Crystal	Space group	Functional	Average DOS within approximately ±0.2 eV of the Fermi level [states/eV per atom]
AgAl2Cu2Ir3	No. 47	LDA	0.412